{"compound": "TS3 for Si–Sn bond cleavage in SiH3-SnH3 (SiGeSn cluster model) by aqueous HF2⁻", "system": "3 further explicit waters, etchant at 1 mol/L, associative path; at this point: Si-F forms and H transfer", "method": "ωB97M-V/SMD//B3LYP-D4", "intrinsic atomic orbital charge on the central Si [e]": 1.08, "intrinsic atomic orbital charge on the leaving Sn [e]": -0.15, "Si-F Wiberg bond order (forming bond)": 0.17}
{"compound": "intermediate in the aqueous cleavage of the Si-C bond of Si(OH)3-C2H5 (a cluster model of a low-k film, as made or after a plasma) by water", "system": "3 further explicit waters, in pure water, dissociative path; at this point: with the bond broken and nothing in its place", "method": "ωB97M-V/SMD//B3LYP-D4", "intrinsic atomic orbital charge on the central Si [e]": 1.90, "intrinsic atomic orbital charge on the leaving C [e]": -0.48}
{"compound": "third transition state in the aqueous cleavage of the Si-Si bond of Si(OSiH3)2(SiH3)-SiH3 (a cluster model of silicon under its native oxide) by OH⁻", "system": "3 further explicit waters, etchant at 1 mol/L, associative path; at this point: H transfer", "method": "ωB97M-V/SMD//B3LYP-D4", "intrinsic atomic orbital charge on the central Si [e]": 1.50, "intrinsic atomic orbital charge on the leaving Si [e]": -0.10}
{"compound": "the third transition state in the aqueous cleavage of the Si-Ge bond of Si(GeH3)(OH)2-GeH3 (a cluster model of SiGe) by F⁻ with NH4⁺", "system": "3 further explicit waters, etchant at 1 mol/L, its parts already together, associative path; at this point: H transfer", "method": "ωB97M-V/SMD//B3LYP-D4", "intrinsic atomic orbital charge on the central Si [e]": 1.60, "intrinsic atomic orbital charge on the leaving Ge [e]": -0.14}